Simulation summary

| formula | space group | method | modulus of elasticity in shear [GPa] | E [GPa] |
|---|---|---|---|---|
| hexagonal Pd2Ge | P-62m | DFT (PBEsol) | 44 | 121 |
| BaAuBi | P-6m2 | r²SCAN+rVV10 | 23 | 60 |
| MgSc2S3 | P-3m1 | DFT (r2SCAN) | 53 | 135 |
| MgGeSi | Cmcm | DFT (r2SCAN) | 22 | 60 |